PET-OMat-S (machine-learned potential) predicts that Co4Pd8Ni3Pt in R3m has a bulk elastic modulus of 175 GPa.